First-principles data

compound & space group & theory & remark & result \\
\hline
Sr₃Cu₄Ge₄(114) surface & Immm & the study of adsorption in HSE06 (starting from r²SCAN's structures) & - & COOH adsorption energy (HSE06) -1.37 eV; ΔEad(COOH) − ΔEad(HCOO) from hybrid DFT (HSE06) 1.112 eV; HCOO adsorption energy (HSE06) -2.49 eV \\
Cu₄Ag₃(001) surface & I4/mmm & the study of adsorption in HSE06 (starting from r²SCAN's structures) & - & COOH adsorption energy (HSE06) 0.25 eV \\
Ca₂Ni₇P₄(130) surface & Pmn2₁ & the study of adsorption in HSE06 (starting from r²SCAN's structures) & - & COOH adsorption energy (HSE06) -1.86 eV; ΔEad(COOH) − ΔEad(HCOO) from hybrid DFT (HSE06) 0.49 eV; HCOO adsorption energy (HSE06) -2.35 eV \\
LiAg₃Au₃(010) surface & Cmmm & the study of adsorption in HSE06 (starting from r²SCAN's structures) & on one of two sides that nearly tie & COOH adsorption energy (HSE06) 0.21 eV; ΔEad(COOH) − ΔEad(HCOO) from hybrid DFT (HSE06) 0.925 eV \\
cubic Laves phase LaNi₂(100) surface & - & the study of adsorption in HSE06 (starting from r²SCAN's structures) & - & COOH adsorption energy (HSE06) -2.57 eV; ΔEad(COOH) − ΔEad(HCOO) from hybrid DFT (HSE06) 0.672 eV; HCOO adsorption energy (HSE06) -3.24 eV \\
La₃Ni(010) surface & Pnma & the study of adsorption in HSE06 (starting from r²SCAN's structures) & - & COOH adsorption energy (HSE06) -2.71 eV; ΔEad(COOH) − ΔEad(HCOO) from hybrid DFT (HSE06) 1.946 eV; HCOO adsorption energy (HSE06) -4.65 eV \\
LaCu₂Ge₂(103) surface & I4/mmm & the study of adsorption in HSE06 (starting from r²SCAN's structures) & - & COOH adsorption energy (HSE06) -1.17 eV; HCOO adsorption energy (HSE06) -2.33 eV; ΔEad(COOH) − ΔEad(HCOO) from hybrid DFT (HSE06) 1.159 eV \\